DFT results

Task: estimate the r2SCAN result for heavily doped InGaZnO4 (R3m) in which 1.4×10²¹ titanium atoms per cm³ replace 11.1% of the zinc atoms (periodically doped crystal, Ga and Zn segregated by layer, neutral dopants, cell held at the pristine r2SCAN size and shape, no spin-orbit interaction) (remark: not checked against measurements; dopant states pin the Fermi level, so the carrier count is an estimate).
Answer: VBM shift upon doping, with host-core alignment -0.182 eV, unfolded spectral weight of the valence band maximum 70 %, Ti character at the top of the valence band 0.6 %, VB edge exchange splitting (minority spin minus majority spin) 0.002 eV, shift of the conduction band minimum on doping, referenced to the host atomic cores -0.003 eV and conduction-band-edge spectral weight after doping 98 %

Task: estimate the HISS + transition-state theory with a kT/h prefactor result for ordinary Ga–O bond in the vicinity of the interface of amorphous Al2O3 on amorphous In3GaZn2O8 (0.4 Å into the amorphous Al2O3 from interface 1, total charge 0, reaction: Ga-O + H2O → Ga-OH + H-O) (remark: one path at one site in one model; not checked against measurements).
Answer: log₁₀ of the forward reaction rate (s⁻¹) including zero-point energy at 125 °C 4.0 and log₁₀ of the forward reaction rate (s⁻¹) including zero-point energy at 400 °C 7.9

Q: What does B3LYP-D4/C-PCM with no outer waters give for [Fe(C2H3N3)(H2O)5]3+ (solvent: water) (octahedral, sextet, ligand bound by 1 ring N, protonated at ring N; ligand, in any protonation state: 1,2,4-triazole)?
A: The O–H bond length of the H with the most positive partial charge is 0.973 Å, the vibrational zero-point energy is 488.9 kJ/mol and the Fe coordination number is 6.

Task: estimate the rev-vdW-DF2//r2SCAN+rVV10 result for the reaction Hf(NEtMe)4 → Hf(NEtMe)3* + NEtMe* (Hf(NEtMe)4 = tetrakis(ethylmethylamido)hafnium) at a full inhibitor layer of acetylacetone (enol) (bound by Hacac → C5H7O2* + ½ H2; 2.7 per nm²) on clean Cu(111) surface (simulation cell cross-section 1.48 nm²) (remark: not checked against measurements; the inhibitors move aside, over an unknown barrier; the top may be a constrained point on the way into the layer).
Answer: transition-state energy referenced to the reactants at infinite separation 0.10 eV and inhibitor-induced shift in transition-state energy (inhibited minus uninhibited surface, each at its best site) 0.96 eV

Q: What does r2SCAN give for wurtzite AlN with La on 8.33% of the cation sites ((0001) film at +1% biaxial strain, one quasi-random Al44La4N48 cell, uniform polarization reversal through the layered hexagonal structure) (remark: not checked against measurements)?
A: The polarization switching barrier is 385.3 meV per formula unit, the energy of the polarization-reversed state with respect to the starting state, for a fixed dopant arrangement is 1.1 meV per formula unit and the spontaneous polarisation along c, taken as half the switched charge is 122.4 μC cm⁻².

Q: What does r2SCAN+rVV10//rev-vdW-DF2 give for CHNH* → HCN* + H* on the Si-terminated CoSi2(111) surface (remark: the same calculation in rev-vdW-DF2 missed its lab check)?
A: The transition-state energy relative to the adsorbed reactant is 1.51 eV.

Task: estimate the LDA on r2SCAN+rVV10 geometries result for a free-standing (001) film of 6 cation layers cut from polar orthorhombic (Pca21) Hf0.5Zr0.5O2 (polar axis c, Hf and Zr in alternate planes, at +3% biaxial strain, with 1 × (OH⁻ added on the positive face and H⁺ added on the negative face) per 28 Å² cell) (remark: not checked against measurements; includes the effect of the field from its faces' net charge).
Answer: excess energy per surface area (mean of both faces, relative to the equally strained crystal and free H2O at 0 K) 1.238 J/m² and energy relative to the bulk monoclinic (P21/c) phase without strain and free H2O at 0 K 531.6 meV per cation

Task: estimate the HSE06 result for a Cr-for-Ga substitution in α-GaN (minimum-energy configuration at every charge state) (remark: not checked against measurements).
Answer: (-1/0) acceptor level above the valence band 3.04 eV, d(ET − EV)/dp, 0/-1 level 19 meV/GPa and pressure coefficient of EC − ε(0/-1) 19 meV/GPa

Q: What does HSE06 on r2SCAN+rVV10 geometries give for Ca+Hf co-substituted rocksalt GaN (cation-site fractions: 16.7% Ca, 16.7% Hf) (fully relaxed Ga32Ca8Hf8N48 supercell, one special quasi-random structure) (remark: not checked against measurements)?
A: The VBM position with the wurtzite VBM as zero, anion-aligned is -0.24 eV and the CBO with respect to the wurtzite phase (anion-aligned, positive if higher than in wurtzite) is -0.04 eV.

Task: estimate the r2SCAN ΔSCF on r2SCAN+rVV10 geometries result for a surface O atom (bonded to H and Si, and to Sn of the adsorbate; 0.3 Å below the adsorbate-free surface's top heavy atom; one of 2 alike) beside intact adsorbed SnF4 on α-cristobalite SiO2(101) with 4.9 single silanols per nm² (coverage 0.61 per nm²) (remark: its lab check passed, but had no case like this).
Answer: binding energy Eb of the oxygen 1s level with respect to the vacuum level of the surface without adsorbates (calibrated to one measured line) 539.73 eV, O 1s core-level shift with respect to the substrate line 1.76 eV, initial-state contribution to the O 1s core-level shift relative to the substrate peak 1.53 eV and core-hole screening contribution to the O 1s BE shift relative to the substrate signal 0.23 eV

Q: What does scalar-relativistic CCSD(T) give for the S + Nb system (two neutral atoms in free space) (lowest state found, referenced to the free atoms) (remark: not checked against measurements)?
A: The energy relative to the separated atoms at R = 2 Å is -5.178 eV.

Q: What does unimolecular rate theory on ωB97M(2)//PBE0-D3(BJ) give for gaseous TiCl3 (10 Pa mixed with 100 Pa of N2) (remark: the same calculation in ωB97M-V missed its lab check on main-group rates)?
A: The log10 of an upper bound on the summed rates of all one-step unimolecular decomposition channels in s⁻¹ at 100 °C is -45.8, the log10 of an upper bound on the summed rates of all one-step unimolecular decomposition channels in s⁻¹ at 200 °C is -33.4, the log10 of an upper bound on the summed rates of all one-step unimolecular decomposition channels in s⁻¹ at 300 °C is -25.4 and the log10 of an upper bound on the summed rates of all one-step unimolecular decomposition channels in s⁻¹ at 400 °C is -19.9.

Q: What does r2SCAN-D4//ωB97X-D3(BJ) give for the gas-phase dissociative ionization e⁻ + SnH3(NHtBu) → SnH3⁺ + NHtBu + 2 e⁻ (remark: not checked against measurements)?
A: The thermochemical threshold at 0 K is 10.36 eV.

Task: estimate the PBEsol ΔSCF on r2SCAN+rVV10 geometries result for a surface As atom (bonded to 3 Ga, and to Hf of the adsorbate; 0.2 Å below the adsorbate-free surface's top heavy atom; one of 2 alike) beside intact adsorbed HfCl4 on clean (110) surface of GaAs (adsorption density 0.74 nm⁻²) (remark: its lab check passed, but had no case like this; its calibration, in a metal, may not carry over).
Answer: binding energy Eb of the arsenic 3d5/2 level with respect to the vacuum level of the surface without adsorbates (calibrated to one measured line) 45.66 eV

Q: What does RPBE + harmonic transition-state theory on rescaled r2SCAN geometries and vibrations give for N hopping between interstitial positions in hexagonal Hf [P6_3/mmc] (highest-D direction, near-isotropic, exposed to NH3 and H2 each at 1 bar, Henrian behavior and no compound precipitation assumed) (remark: the same calculation in r2SCAN missed its lab check on diffusivities; beyond the dilute limit, so only a formal value)?
A: The base-10 logarithm of the permeability in atoms per meter per second at 100 °C is 29.6, the base-10 logarithm of the permeability in atoms per meter per second at 400 °C is 27.1 and the base-10 logarithm of the permeability in atoms per meter per second at 800 °C is 26.1.

Task: estimate the rev-vdW-DF2//r2SCAN+rVV10 result for the reaction Zr* + NH3(g) → Zr(NH3)* at a top Zr atom (originally bonded to 6 F) on β-ZrF4 (-111) surface (1.80 nm^2 surface supercell) (remark: not checked against measurements; a state may be metastable).
Answer: ligand uptake energy (negative = exothermic) -1.09 eV

Task: estimate the harmonic transition-state theory on optB88-vdW//rev-vdW-DF2 result for the reaction cyclo[CH(SiH3)CHCHCHCH]* → (Cp)* + SiH3* on Ni-terminated δ-Ni2Si(100) (axes b < a < c) (remark: the same calculation in rev-vdW-DF2 missed its lab check on barriers; it probably has a faster way to split).
Answer: log10 k_fwd (s⁻¹) at 200 °C 2.1, log10 k_fwd (s⁻¹) at 300 °C 4.2, log10 k_fwd (s⁻¹) at 400 °C 5.8, lg(k_rev/s⁻¹) at 300 °C, site-normalised, unit coverages 1.2 and log10 of the probability of reaction per surface impingement from the gas at 300 °C 0.0

Task: estimate the ωB97M-V/C-PCM//B3LYP-D4 result for the aqueous H3PO4 etch reaction that breaks the In-O bond of [In(OH)3-OSi(OH)3]⁻ (In-silicate model cluster) (microsolvated by 3 extra waters, 1 mol/L etchant, metal binds the entering ligand first) (remark: this method missed its lab check; the change with temperature is unreliable; the metal has fewer neighbors than in many solids, so may react far more easily than its film; the metal may hold too few waters; ωB97M-V's barriers on metals are below measured ones; forms with a further bridge, which can be much lower, were left out).
Answer: log₁₀(k_TST/s⁻¹) per bond (80 °C, [etchant] = 1 M) 5.5 and log₁₀(k_TST/s⁻¹) per bond (160 °C, [etchant] = 1 M) 6.8

Q: What does HSE06 on r2SCAN geometries give for an O atom (bonded to 2 In, 1 Ga and 1 Zn; 3.54 Å from the defect) at an O vacancy holding two H (charge +2; as one H on metal and a hydroxyl; the missing O was bonded to 2 In and 2 Zn; nearest metals In at 2.2 Å, In at 2.6 Å, Zn at 2.7 Å, Zn at 3.0 Å and In at 3.8 Å) in amorphous indium gallium zinc oxide with an atomic ratio of In:Ga:Zn = 2:1:2 (remark: such values missed their lab check; a learned potential made the glass; the structure isn't a minimum in HSE06)?
A: The electric quadrupole coupling constant C_Q of the O-17 nucleus is -1.58 MHz.

Q: What does HISS give for an O vacancy in amorphous In-Ga oxide (In:Ga = 1:1) (Fermi level at the conduction band minimum, against ½O2) (remark: a learned potential made the glass; not checked against measurements; some of its traps are shallow in r2SCAN, and may ionise in a larger cell)?
A: The formation energy spread (1σ) over sites at charge 0 is 0.52 eV.

Task: estimate the PBE0-D3(BJ)/SMD//B3LYP-D4 result for the aqueous cleavage of the Si-H bond of Si(OSiH3)2(SiH3)-H (a cluster model of silicon's native oxide) by F⁻ (3 further explicit waters, etchant at 1 mol/L, associative path) (remark: this method missed its lab check; no saddle was found, so a constrained structure stands in for it).
Answer: first transition-state free energy referenced to the reactants at infinite separation (silicon–fluorine bond formation, 25 °C) 56.5 kJ/mol

Q: What does r2SCAN+rVV10 give for the reaction O-HfCl3* + OH → O-HfCl2(OH)* + Cl (ligand's substitution by a radical; following O-H* + HfCl4 → O-HfCl3* + HCl; the grafted Hf is bonded to two O and one OH of the surface) on hydroxylated m-HfO2(-111), OH_t = 2.3 nm⁻² and OH_br = 2.3 nm⁻² (t = terminal, br = bridging) (periodic surface cell, 1.31 nm²)?
A: The ZPE contribution to the overall reaction energy, with reactants and products both at infinite separation is 0.13 eV.

Task: estimate the r2SCAN with half a core hole result for an O atom (neighbours Ga at 1.83 Å (which has 4 O), Ga at 1.90 Å (5 O), Zn at 1.97 Å (4 O)) in a-InGaZnO4 (low density, 5.53 g/cc) (defect-free, melt-quenched sample 4, broadened by 1 eV, energy scale aligned to the experimental peak of ZnO) (remark: not checked against measurements; a learned potential made the glass).
Answer: O K-edge absorption intensity at the top of peak 1 of 3 (as a cross section) 1.18 Mb, maximum cross-section σ_max of O K-edge absorption peak 2 of 3 1.15 Mb and σ_abs at the 3rd of 3 O K-edge peaks 0.80 Mb

Q: What does RPBE ΔSCF on r2SCAN+rVV10 geometries give for a C atom (bonded to 3 H and In; one of 2 alike) of intact adsorbed InMe3 on clean NiSi(010) (Pnma setting, b the shortest axis) (adsorption density 0.89 nm⁻²) (remark: not checked against measurements; the thin slab distorts; the surface is metastable, as it has a lower form; partly dissociated, with a bond stretched by over 18%; at best metastable, as a reacted form is lower)?
A: The C 1s binding energy shift with respect to C bound to 3 H and one In in gaseous trimethylindium after addition of the adsorbate-free substrate's work function is -1.43 eV.

Task: estimate the DD-PBE0 on HSE06 geometries result for the complex formed by a H interstitial defect and a vacancy on the Si sublattice in 4H-SiC [P6_3mc] (4H polytype, charge -2, spin 1/2, on the quasi-cubic site of Si, about C1 symmetry, nucleus: Si with 4 C at 1.84 to 1.90 Å, 1.84 Å from the atom with the most spin).
Answer: net spin within the atom's Voronoi cell 0.015 electrons

Q: What does r2SCAN+rVV10 give for Na/GaSe monolayer with one upper-face Se monovacancy (one Na atom, no substrate) (adatom binding site reached from the lower side) (remark: this method missed its lab check)?
A: The z (mid-plane of the sheet = 0) is -4.29 Å.

Q: What does r2SCAN ΔSCF on r2SCAN+rVV10 geometries give for an F atom (bonded to Ta; F-Ta 1.83 Å) of intact adsorbed TaF5 on bare Si(100), with buckled dimers (p(2×2)) (coverage 0.85 per nm²) (remark: not checked against measurements; partly dissociated, with a bond stretched by over 18%)?
A: The initial-state part of the F 1s shift (relative to F bonded to Ta in gaseous TaF5, 1.88 Å from its heavy neighbour) is 0.97 eV.

Task: estimate the r2SCAN-D4//ωB97X-D3(BJ) result for the gas-phase dissociative electron attachment e⁻ + Ga(dmae) → Ga⁻ + dmae (dmae: 2-dimethylaminoethoxo) (remark: not checked against measurements; an atom's spin-orbit lowering may be too small).
Answer: thermochemical threshold at 0 K 3.74 eV

Q: What does r2SCAN with HSE06 band edges give for a Hf-for-Ga substitution in monoclinic ordered Ga0.125Al0.875N [Cm] (ordered alloy) (remark: a further charge may be stable; this method missed its lab check)?
A: The maximum stable charge state, q_max is 1 e and the lowest charge state that is stable is 0.00 e.

Q: What does transition-state theory on rev-vdW-DF2//r2SCAN+rVV10 give for the reaction C7H5O2* + H* → PhCOOH at a full inhibitor layer of benzoic acid (bound by PhCOOH + NH2* → C7H5O2* + NH3; 4.3 per nm²) on a-Si3N4 with 4.3 NH2/nm² and 4.3 NH/nm² (simulation cell cross-section 1.16 nm²) (remark: r2SCAN+rVV10 missed its lab check on layers' densities and losses; its edge-sharing tetrahedra may be unusually reactive; one patch of a glass that a learned potential made; other bonds change too; the slab has a lower form)?
A: The Ea for desorption of the gaseous product (Arrhenius, 250 °C) is 0.85 eV and the log10 of the desorption rate constant of the gaseous product in s⁻¹ at 250 °C is 9.8.

Task: estimate the transition-state theory on rev-vdW-DF2//r2SCAN+rVV10 result for the etch step *Al + *OH + HF(g) + NH3(g) → *Al-F + H2O(g) + NH3(g) (HF turning OH into H2O, with NH3 as the proton's relay) on AlN(0001) face with θ_OH = 3/4 and θ_H2O = 1/4 on the topmost Al sites (supercell cross-section 1.00 nm²) (remark: not checked against measurements; a barrierless path may exist; a higher saddle may lie on the way; other bonds change too; the polar slab has an unscreened field; the products lie above the transition state; the saddle covers only a later part of the step; the surface is metastable, as it has a lower form).
Answer: log10(k/s⁻¹) for barrier crossing from the start of the reaction path at 25 °C 0.7, log10(k/s⁻¹) for barrier crossing from the start of the reaction path at 250 °C 6.1 and log10(k/s⁻¹) for barrier crossing from the start of the reaction path at 600 °C 9.0

Q: What does LAK on r2SCAN geometries give for InGaZnO4 (R3m) with Nb on 6.25% of the Zn sites (7.7×10²⁰ cm⁻³) (crystal with Ga and Zn in separate layers, periodic array of neutral dopants, at the undoped r2SCAN lattice, no spin-orbit coupling) (remark: not checked against measurements; dopant states pin the Fermi level, so the carrier count is an estimate)?
A: The M_tot per dopant is 1.64 Bohr magnetons, the μ(Nb) is 1.23 Bohr magnetons and the magnetic moment on the nearest neighbors of Nb is 0.05 Bohr magnetons.